Calculations on the point defect Cl_Se in Nb₅Se₄ (I4/m) (1/12 substitution) with DFT-r2SCAN yield an energy of substitution of 1.1 eV.
With DFT-HSE06, we obtain for Co substituting for Ni in CuNiP (F-43m) (1 in 8) (remark: doubtful: it includes the strain energy of another functional's geometry) an energy of substitution of 0.8 eV.
With MS-B86bl, we obtain for Sn substituting for Cr in Tl2Cr2PbO8 (R-3m) (1 in 4) (remark: doubtful: it includes the strain energy of another functional's geometry) an energy of substitution of 5.0 eV.
Calculations on the point defect Cl_S in ordered Li₂S₀.₅Se₀.₅ (P4/mmm) (1/4 substitution) with MS-PBEl yield an energy of substitution of 1.9 eV.
With DFT-r2SCAN, we obtain for As substituting for Te (site 3 of 3) in Ag2SnTe3 (Cc) (1 in 18) an energy of substitution of 1.0 eV.
Calculations on Bi substituting for As in In4PAsSb2 (P3m1) (1 in 4) with DFT-PBEsol yield an energy of substitution of 0.6 eV.
Calculations on the point defect Co_Pt in La₂PtAuZn₄ (Amm2) (1/4 substitution) with WC (remark: doubtful: it includes the strain energy of another functional's geometry) yield an energy of substitution of 2.2 eV.
Calculations on Ti substituting for Pt (next to 2 Cu and 10 Pt) in Pt7Cu (Fm-3m) (1 in 28) with optB88-vdW (remark: doubtful: it includes the strain energy of another functional's geometry) yield an energy of substitution of -3.4 eV.
Calculations on the point defect As_Ti in tetragonal SrTiO₃ (1/8 substitution) with SOGGA yield an energy of substitution of 6.3 eV.
Calculations on the point defect As_O in spinel Mg₂VO₄ (1/16 substitution) with DFT-PBEsol yield an energy of substitution of 6.3 eV.
With DFT-r2SCAN, we obtain for the point defect Br_S (site 5 of 5) in Zr₄S₅SeTe₂ (Pm) (1/15 substitution) (remark: doubtful: it includes the strain energy of another functional's geometry) an energy of substitution of 0.2 eV.
With BEEF-vdW, we obtain for the point defect Hf_Nb (site 3 of 3) in 4H-NbSe₂ (1/12 substitution) (remark: doubtful: it includes the strain energy of another functional's geometry) an energy of substitution of -0.6 eV.
Calculations on the point defect In_Si in Co₂ZrSi₂ (I4/mmm) (1/10 substitution) with DFT-PBEsol yield an energy of substitution of 3.2 eV.
With DFT-HSE06, we obtain for the point defect Sr_Ca in KCaCl₃ (Cmcm) (1/6 substitution) (remark: doubtful: it includes the strain energy of another functional's geometry) an energy of substitution of -0.1 eV.
Calculations on the point defect Ga_Zn in BaLa₂ZnO₅ (I4/mcm) (1/4 substitution) with DFT-r2SCAN yield an energy of substitution of 1.2 eV.
Calculations on the point defect Pb_Mg (13-fold site) in Mg₆PtGa₂ (P31m) (1/36 substitution) with DFT-HSE06 (remark: doubtful) yield an energy of substitution of 0.5 eV.
With r2SCAN+rVV10, we obtain for the point defect Li_Ge in GeSe₂ (I-42d) (1/10 substitution) an energy of substitution of 1.6 eV.
Calculations on Ag substituting for Cu in Pd5AuCu2 (I4/mmm) (1 in 8) with PET-OMat-S (machine-learned potential) yield an energy of substitution of 0.2 eV.
Calculations on Zn substituting for Mg in MgSeO4 (Pnma) (1 in 8) with DFT-r2SCAN yield an energy of substitution of 3.2 eV.
With DFT-HSE06, we obtain for vanadium at the Ti position in SnTiO₃ (P-1) (1/6 substitution) (remark: doubtful: it includes the strain energy of another functional's geometry) an energy of substitution of 1.9 eV.
Calculations on the point defect Tl_In in Ti₅In₂ (C2/m) (1/8 substitution) with GAM (remark: doubtful: it includes the strain energy of another functional's geometry) yield an energy of substitution of 1.0 eV.
Calculations on In substituting for Ge in ZrCuGe (I4/mmm) (1 in 10) with DFT-HSE06 yield an energy of substitution of 1.7 eV.
Calculations on the point defect S_As (site 3 of 4) in In₃Ga₃P₂As₄ (P1) (1/8 substitution) with DFT-PBEsol (remark: doubtful) yield an energy of substitution of -0.3 eV.
With rMS-RPBEl, we obtain for the point defect Pb_Mg in CaMg₂Ir (Cmcm) (1/16 substitution) (remark: doubtful: it includes the strain energy of another functional's geometry) an energy of substitution of -0.1 eV.
Calculations on the point defect P_C in Nb₂CN (P6₃/mmc) (1/8 substitution) with DFT-r2SCAN yield an energy of substitution of 0.3 eV.
With AM05, we obtain for the point defect Sn_As (site 6 of 6) in GaAl₃B₂As₆ (P3m1) (1/18 substitution) (remark: doubtful: it includes the strain energy of another functional's geometry) an energy of substitution of 1.9 eV.
Calculations on Zn substituting for Cu in Y2AuCuSi2 (P-6m2) (1 in 4) with DFT-PBEsol yield an energy of substitution of 0.1 eV.
With DFT-HSE06, we obtain for Ni substituting for Al in TiCu2Al (Fm-3m) (1 in 8) an energy of substitution of 1.0 eV.
Calculations on the point defect As_N (site 3 of 3) in Mg₂GaPN₄ (Pmn2₁) (1/16 substitution) with DFT-r2SCAN (remark: doubtful) yield an energy of substitution of 2.8 eV.
With rVV10, we obtain for the point defect Se_Te (6-fold site) in delta-Sb₂Te (1/12 substitution) an energy of substitution of -0.2 eV.
Calculations on W substituting for V in VPt7Ge2 (I4/mmm) (1 in 5) with SevenNet-l3i5 (machine-learned potential) yield an energy of substitution of 1.3 eV.
With DFT-r2SCAN, we obtain for Lu substituting for Y in Y3Ge5 (P-62c) (1 in 12) an energy of substitution of 0.4 eV.